Relaxed structures from a DFT study of the aqueous cleavage of the Si-O bond of Si(CH3)F2-OSiH3 (a cluster model of a low-k organosilicate) by acid hydrolysis with H3O⁺; 3 further explicit waters

They can include metastable forms and fragments. Learned potentials proposed many of the starting structures.

The reactants' complex (1 C, 2 F, 15 H, 5 O and 2 Si atoms, charge +1, singlet), relaxed in B3LYP-D4 in a continuum of water:
25
pbc="F F F"
C -0.35 1.324 3.168
Si -0.027 0.582 1.535
F 0.581 -0.909 1.695
F 1.155 1.375 0.77
O -1.269 0.503 0.533
Si -2.71 0.045 -0.135
O -0.384 1.021 -2.488
O 1.228 -0.947 -2.07
O 0.189 -2.736 -0.541
O 3.223 0.061 -0.797
H -0.709 2.359 3.048
H 0.566 1.335 3.778
H -1.122 0.745 3.698
H -2.483 -1.119 -1.018
H -3.643 -0.321 0.956
H -3.246 1.188 -0.903
H 0.582 -0.17 -2.226
H -0.208 1.443 -3.344
H -0.257 1.723 -1.829
H 2.038 -0.579 -1.563
H 0.775 -1.648 -1.475
H -0.754 -2.888 -0.72
H 0.22 -2.372 0.361
H 2.82 0.579 -0.079
H 3.785 -0.595 -0.354

The products' complex (1 C, 2 F, 15 H, 5 O and 2 Si atoms, charge +1, singlet), relaxed in B3LYP-D4 in a continuum of water:
25
pbc="F F F"
C 0.977 2.691 1.025
Si 1.325 1.637 -0.419
F 0.251 1.887 -1.605
F 2.722 2.013 -1.126
O -0.807 -0.886 1.31
Si -1.001 -0.876 2.966
O -2.375 -1.191 -0.683
O 1.452 -1.782 -1.948
O 1.326 0.06 -0.043
O -0.954 -0.639 -2.63
H 0.961 3.753 0.738
H 0 2.425 1.458
H 1.751 2.543 1.795
H 0.02 -1.74 3.606
H -2.359 -1.407 3.208
H -0.879 0.505 3.492
H -1.768 -0.935 -1.541
H -3.119 -0.564 -0.632
H -1.8 -1.065 0.157
H 1.428 -2.705 -1.646
H 2.194 -1.731 -2.573
H 0.031 -0.554 0.896
H 1.453 -0.646 -0.74
H -0.092 -1.101 -2.48
H -0.736 0.309 -2.586

An intermediate (1 C, 2 F, 15 H, 5 O and 2 Si atoms, charge +1, singlet), relaxed in B3LYP-D4 in a continuum of water:
25
pbc="F F F"
C 1.303 2.4 0.378
Si 1.049 0.717 1.105
F 2.268 -0.332 1.384
F 1.027 1.188 2.726
O -0.479 0.025 1.183
Si -1.517 0.002 2.507
O -0.81 0.559 -2.544
O 1.242 -0.006 -0.754
O 0.647 -2.698 -1.091
O -1.515 -1.283 -0.861
H 0.767 2.523 -0.575
H 0.978 3.184 1.076
H 2.377 2.547 0.173
H -1.856 1.379 2.925
H -2.73 -0.689 2.016
H -0.922 -0.761 3.625
H -1.293 1.401 -2.511
H -0.701 0.353 -3.487
H -1.403 -0.612 -1.616
H 1.224 -0.988 -0.854
H 0.62 0.339 -1.438
H 0.867 -3.153 -1.92
H 0.825 -3.339 -0.383
H -0.79 -1.978 -1.013
H -1.179 -0.777 -0.051

An intermediate (1 C, 2 F, 15 H, 5 O and 2 Si atoms, charge +1, singlet), relaxed in B3LYP-D4 in a continuum of water:
25
pbc="F F F"
C -1.902 1.15 1.781
Si -0.534 -0.078 1.963
F -0.893 -1.671 2.045
F -0.272 0.037 3.611
O -0.709 -0.451 -0.037
Si -1.076 -1.912 -0.801
O -0.299 1.596 -1.635
O 1.877 0.172 -2.455
O 1.05 0.283 1.554
O 2.58 -0.707 -0.252
H -2.072 1.706 2.714
H -1.679 1.864 0.974
H -2.833 0.627 1.507
H -1.093 -1.612 -2.249
H -0.027 -2.902 -0.484
H -2.401 -2.381 -0.348
H -1.027 1.792 -2.248
H -0.581 0.354 -0.627
H -0.116 2.43 -1.171
H 2.567 0.724 -2.858
H 1.112 0.773 -2.274
H 1.609 0.545 2.304
H 1.944 -0.329 0.456
H 2.289 -0.333 -1.219
H 2.485 -1.676 -0.251

An intermediate (1 C, 2 F, 15 H, 5 O and 2 Si atoms, charge +1, singlet), relaxed in B3LYP-D4 in a continuum of water:
25
pbc="F F F"
C 2.189 -0.297 1.062
Si 0.373 -0.521 1.293
F 0.229 -0.089 2.892
F -0.282 -1.993 1.552
O 0.243 -1.097 -0.61
Si -0.671 -2.384 -1.236
O 1.136 0.588 -2.386
O -1.295 1.514 -1.435
O -0.74 0.687 0.833
O -1.781 2.347 2.424
H 2.388 0.374 0.212
H 2.663 0.119 1.962
H 2.656 -1.267 0.827
H -2.056 -2.27 -0.739
H -0.615 -2.213 -2.704
H -0.054 -3.661 -0.828
H 1.929 1.086 -2.126
H 0.666 -0.483 -1.294
H 1.321 0.239 -3.273
H -2.032 1.033 -1.847
H -0.501 1.306 -1.978
H -0.997 0.993 -0.159
H -1.142 1.345 1.531
H -1.148 2.704 3.07
H -2.482 1.939 2.959

An intermediate (1 C, 2 F, 15 H, 5 O and 2 Si atoms, charge +1, singlet), relaxed in B3LYP-D4 in a continuum of water:
25
pbc="F F F"
C 2.765 1.43 0.166
Si 1.015 0.85 0.428
F 0.538 2.376 1.12
F 1.271 -0.733 -0.164
O -0.162 1.078 -0.792
Si -1.047 2.461 -1.126
O -0.797 -1.035 -2.043
O -0.23 -2.224 2.025
O 0.493 0.106 1.885
O -1.375 -2.843 -0.28
H 2.767 2.363 -0.422
H 3.394 0.689 -0.348
H 3.229 1.666 1.138
H -0.154 3.614 -1.368
H -2.019 2.76 -0.052
H -1.785 2.137 -2.371
H -1.045 -1.752 -1.357
H -0.524 -0.163 -1.539
H -1.584 -0.852 -2.588
H -0.697 -2.471 1.165
H -0.873 -2.33 2.749
H 0.129 0.698 2.561
H 0.087 -1.17 1.977
H -1.058 -3.714 -0.579
H -2.339 -2.94 -0.185
